formula & system & method & remark & result \\
\hline
ZrBr3 adsorbed on Si-terminated ZrSi2(021) (axes c < a < b) & - & rev-vdW-DF2 & this method missed its lab check & adsorbate binding energy (negative = attractive) -3.65 eV; formation energy relative to Zr(s), HBr(g) and H2(g) -6.37 eV \\
SiH3Cl adsorbed on the Si-terminated (112) surface of tetragonal MoSi2 & - & optB88-vdW//rev-vdW-DF2 & the same calculation in rev-vdW-DF2 missed its lab check & adsorbate binding energy (negative = attractive) -0.40 eV; ΔEf (vs. SiH4(g), HCl(g), H2(g)) -1.18 eV \\
tBuCOOH adsorbed on amorphous SiO2 with 4.1 OH per nm² & coverage 0.69 per nm², intact & RPBE-D3//r²SCAN+rVV10 & the same calculation in r2SCAN+rVV10 missed its lab check; one small patch, and a learned potential made the glass; the surface is metastable, as it has a lower form & electronic adsorption energy ΔE_ads, exothermic negative -1.18 eV \\
atomic O adsorbed on a-Al2O3 with 7.2 OH nm⁻² & coverage 0.90 per nm² & HSE06-D3//r²SCAN+rVV10 & not checked against measurements; one small patch, and a learned potential made the glass; the surface is metastable, as it has a lower form; at best metastable, as a reacted form is lower in r2SCAN+rVV10; a bond of the surface opens & electronic adsorption energy ΔE_ads, exothermic negative -1.61 eV; ΔE_ads relative to ½ O2(g) 1.11 eV \\
N2H4/θ-TaN(0001), bare Ta termination & coverage 1.12 per nm², intact & RPBE & the same calculation in r2SCAN+rVV10 missed its lab check; the surface is metastable, as it has a lower form; at best metastable, as a reacted form is lower in r2SCAN+rVV10 & electronic adsorption energy ΔE_ads, exothermic negative -1.12 eV \\
CH3* on Co/Si-terminated CoSi(100) & - & r²SCAN+rVV10//rev-vdW-DF2 & the same calculation in rev-vdW-DF2 missed its lab check; the slab's lower magnetic state isn't used & adsorbate binding energy (negative = attractive) -2.27 eV; energy of formation from CH4(g) and H2(g) 0.07 eV \\
β-phase Si3N4(10-10) with 4.5 NH2 and 4.5 NH per square nanometre and HCl adsorbed on it & coverage 0.76 per nm², intact & ωB97M-V//r²SCAN+rVV10 & not checked against measurements; at best metastable, as a reacted form is lower in r2SCAN+rVV10 & electronic adsorption energy ΔE_ads, exothermic negative -0.22 eV \\
ClF3 on a Si(100)-(2×1) slab whose dimers each hold one NH2 and one H, with all NH2 on the same side of the row & coverage 0.85 per nm², intact & HSE06-D3//r²SCAN+rVV10 & not checked against measurements; at best metastable, as a reacted form is lower in r2SCAN+rVV10 & electronic adsorption energy ΔE_ads, exothermic negative -0.89 eV \\
Ti(C6H6)2 adsorbed on Si-terminated C54-TiSi2(111) precovered with 17.6 Si per nm² & 1.82 nm² cell & rev-vdW-DF2 & this method missed its lab check on clean surfaces; the layer is metastable & adsorbate binding energy (negative = attractive) -1.32 eV; coverage-induced change in adsorption energy from the clean surface (positive if weaker) -0.26 eV \\
HNMe2 adsorbed on a free monolayer of MoS2 & coverage 0.72 per nm², intact & r²SCAN+rVV10 & not checked against measurements & electronic adsorption energy ΔE_ads, exothermic negative -0.39 eV \\
AlH3(N(CH3)3) adsorbed on Al-terminated θ-CuAl2(001) precovered with 21.9 Cu per nm² & 1.46 nm² cell & rev-vdW-DF2 & this method missed its lab check on clean surfaces; the surface itself rearranges; the layer rearranges into a lower form than its reference; an adsorbed state may be short-lived; it may split as it lands; the layer has a lower arrangement that the search missed; the layer is metastable & adsorbate binding energy (negative = attractive) -2.54 eV; coverage-induced change in adsorption energy from the clean surface (positive if weaker) -0.79 eV \\
MoO2I on Mo(110) with 8.9 preadsorbed C atoms per nm² & 1.12 nm² cell & RPBE//rev-vdW-DF2 & the same calculation in rev-vdW-DF2 missed its lab check on clean surfaces; the surface itself rearranges; the layer rearranges into a higher form than its reference, and a lower one may exist; the layer has a lower arrangement that the search missed; may include a further rebuilding of the surface & adsorbate binding energy (negative = attractive) -4.55 eV \\
RuO4 adsorbed on Ru(0001) precovered with 11.8 H per nm² & 1.02 nm² cell & RPBE//rev-vdW-DF2 & the same calculation in rev-vdW-DF2 missed its lab check on clean surfaces; it may split as it lands & adsorbate binding energy (negative = attractive) -1.66 eV \\
XeF2 on O-capped TiN(111), one full O layer on the next layer's N sites & coverage 1.08 per nm², intact & r²SCAN+rVV10 & not checked against measurements; an idealized termination; at best metastable, as a reacted form is lower in r2SCAN+rVV10 & electronic adsorption energy ΔE_ads, exothermic negative -0.31 eV \\
OH adsorbed on bare rutile-phase SnO2(110) & coverage 0.78 per nm², intact & HSE06-D3//r²SCAN+rVV10 & not checked against measurements; depends on the slab's thickness & electronic adsorption energy ΔE_ads, exothermic negative -1.42 eV \\
SiH2F2/Mo3Si(110) (Si-terminated) & - & optB88-vdW//rev-vdW-DF2 & the same calculation in rev-vdW-DF2 missed its lab check & adsorbate binding energy (negative = attractive) -1.34 eV; ΔEf (vs. HF(g), SiH4(g), H2(g)) -3.92 eV \\